DFT results

We ran r2SCAN on tin incorporated on the cobalt sublattice (Sn_Co) in fluorite-type cobalt disilicide (space group Fm-3m, no. 225) (remark: not checked against measurements) and found that its defect relaxation volume is 20.0 Å3, its slope of the defect formation energy versus biaxial strain in the (001) plane (tensile positive) is -196 meV/% and its slope of defect formation energy vs. axial tensile strain, uniaxial stress in the [100] direction is -61 meV/%.
When a vacancy–niobium defect pair (V_Zr–Nb_Zr) in monoclinic zirconia (space group P21/c, no. 14) (at the energy minimum of the migration path) is calculated with HSE06 (remark: a rival form or path lies close; not checked against measurements), the V_rel (q = -3, EF = VBM) is 2.2 Å3 and the ΔV_rel (q = -3, EF = EC) is 3.9 Å3.
We ran HSE06 on an yttrium–oxygen divacancy (V_Y–V_O) in cubic yttrium oxide (lowest-energy configuration for each charge state) (remark: not checked against measurements) and found that its V_rel (q = -3, EF = VBM) is 14.1 Å3, its ΔV_rel (q = -3, EF = EC) is 0.2 Å3, its lowest (most negative or least positive) strain derivative of the formation energy among defect orientations, (001) biaxial tension, charge state -3, Fermi level at the valence band maximum is -138 meV/%, its largest (most positive) strain derivative of the formation energy among defect orientations, (001) biaxial tension, charge state -3, Fermi level at the valence band maximum is -127 meV/%, its lowest slope of formation energy vs. tensile strain among defect orientations, uniaxial stress along [110], charge -3, Fermi level at the valence band maximum is -109 meV/% and its maximum strain derivative of the defect formation energy over orientations, uniaxial tension along [110], charge state -3, Fermi level at the VBM is -2 meV/%.
We ran r2SCAN on a hydrogen–nitrogen defect pair (H_i–N_O) in alpha-alumina (space group R-3c, no. 167) (lowest-energy configuration for each charge state) (remark: the pair may not be bound; not checked against measurements) and found that its V_rel (q = -2, EF = VBM) is 9.3 Å3, its ΔV_rel (q = -2, EF = EC) is -6.6 Å3, its ∂E^f/∂ε_biax, (001) plane, tensile ε > 0, q = -2, EF = VBM is -562 meV/%, its lowest slope of formation energy vs. tensile strain among defect orientations, uniaxial stress along [100], charge -2, Fermi level at the valence band maximum is -219 meV/% and its maximum strain derivative of the defect formation energy over orientations, uniaxial tension along [100], charge state -2, Fermi level at the VBM is -175 meV/%.
When an oxygen divacancy (V_O–V_O) in ordered Hf0.5Zr0.5O2 (space group Pc, no. 7) (chemically ordered alloy, most stable configuration at every charge state) is calculated with HSE06 (remark: not checked against measurements), the V_rel (q = -2, EF = VBM) is -0.3 Å3, the ΔV_rel (q = -2, EF = EC) is -3.8 Å3, the ∂E^f/∂ε_biax, (001) plane, tensile ε > 0, q = -2, EF = VBM is 49 meV/% and the first derivative of the defect formation energy with respect to tensile strain, [100] uniaxial stress, q = -2, Fermi level pinned at the top of the valence band is 95 meV/%.
We ran DD-r²SCAN on a vacancy–nitrogen defect pair (V_Si–N_C) in 4H-silicon carbide (space group P63mc, no. 186) (lowest-energy configuration for each charge state) (remark: not checked against measurements) and found that its V_rel (q = -2, EF = VBM) is 1.2 Å3, its ΔV_rel (q = -2, EF = EC) is 0.2 Å3, its ∂E^f/∂ε_biax, (001) plane, tensile ε > 0, q = -2, EF = VBM is 24 meV/%, its lowest slope of formation energy vs. tensile strain among defect orientations, uniaxial stress along [100], charge -2, Fermi level at the valence band maximum is -22 meV/% and its maximum strain derivative of the defect formation energy over orientations, uniaxial tension along [100], charge state -2, Fermi level at the VBM is 55 meV/%.
We ran HSE06 on Bi on Si's site next to a vacancy of Si in diamond cubic Si (space group Fd-3m) (in the lowest form on its migration path) (remark: the same calculation in r2SCAN missed its lab check) and found that its V_rel (q = -1, EF = VBM) is -2.0 Å3 and its ΔV_rel (q = -1, EF = EC) is 0.9 Å3.
When platinum incorporated on the aluminum sublattice (Pt_Al) in θ-copper dialuminide (space group I4/mcm, no. 140) is calculated with r2SCAN (remark: not checked against measurements), the defect relaxation volume is -2.9 Å3, the slope of the defect formation energy versus biaxial strain in the (001) plane (tensile positive) is -47 meV/% and the slope of defect formation energy vs. axial tensile strain, uniaxial stress in the [100] direction is -15 meV/%.
We ran r2SCAN on a boron–boron defect pair (B_Al–B_Al) in wurtzite aluminum nitride (space group P63mc, no. 186) (lowest-energy configuration for each charge state) (remark: the pair may not be bound; not checked against measurements) and found that its relaxation volume in charge state 0 is -20.0 Å3, its strain derivative of the formation energy in charge state 0 under tensile biaxial strain in the (001) plane is 403 meV/%, its rate of change of the formation energy with uniaxial-stress tensile strain along [100], q = 0, lowest value over orientations is 142 meV/% and its strain derivative of the defect formation energy for uniaxial stress along [100] (tensile strain positive), charge state 0, maximum over defect orientations is 145 meV/%.
When an oxygen–magnesium defect pair (O_i–Mg_Zn) in IGZO (space group P2/m, no. 10) (no cation disorder, lowest-energy defect geometry at each charge) is calculated with r2SCAN (remark: not checked against measurements), the V_rel (q = -2, EF = VBM) is 4.6 Å3, the ΔV_rel (q = -2, EF = EC) is -1.8 Å3, the ∂E^f/∂ε_biax, (001) plane, tensile ε > 0, q = -2, EF = VBM is -268 meV/% and the first derivative of the defect formation energy with respect to tensile strain, [100] uniaxial stress, q = -2, Fermi level pinned at the top of the valence band is -52 meV/%.
We ran HSE06 on boron incorporated on the arsenic sublattice (B_As) in zinc-blende gallium arsenide (lowest-energy configuration for each charge state) and found that its relaxation volume in charge state 0 is -18.3 Å3, its strain derivative of the formation energy in charge state 0 under tensile biaxial strain in the (001) plane is 95 meV/%, its rate of change of the formation energy with uniaxial-stress tensile strain along [110], q = 0, lowest value over orientations is 6 meV/% and its strain derivative of the defect formation energy for uniaxial stress along [110] (tensile strain positive), charge state 0, maximum over defect orientations is 87 meV/%.
When the nitrogen vacancy (V_N) in beta-silicon nitride (lowest-energy configuration for each charge state) is calculated with HSE06 (remark: not checked against measurements), the relaxation volume in charge state 0 is -2.2 Å3.
We ran r2SCAN on a nitrogen–phosphorus defect pair (N_i–P_N) in wurtzite gallium nitride (lowest-energy configuration for each charge state) (remark: not checked against measurements) and found that its relaxation volume in charge state 0 is 22.0 Å3, its strain derivative of the formation energy in charge state 0 under tensile biaxial strain in the (001) plane is -430 meV/%, its rate of change of the formation energy with uniaxial-stress tensile strain along [100], q = 0, lowest value over orientations is -178 meV/% and its strain derivative of the defect formation energy for uniaxial stress along [100] (tensile strain positive), charge state 0, maximum over defect orientations is -80 meV/%.
We ran r2SCAN on a monovacancy (V_Al) in aluminum (space group Fm-3m, no. 225) and found that its ΔV_rel, 216-site supercell is -3.8 Å3 and its shortest vacancy–Al distance is 2.79 Å.
We ran DD-r²SCAN on a lithium–lithium defect pair (Li_Ga–Li_Ga) in β-gallium oxide (lowest-energy configuration for each charge state) (remark: the pair may not be bound; not checked against measurements) and found that its V_rel (q = -3, EF = VBM) is 5.2 Å3 and its ΔV_rel (q = -3, EF = EC) is -16.4 Å3.
We ran r2SCAN on Pd on Ru's site in RuAl (space group Pm-3m) and found that its ΔV_rel, 216-site supercell is 1.0 Å3, its separation between the defect atom and its nearest Al neighbour is 2.63 Å and its Bader charge of the Pd defect atom is -1.57 e.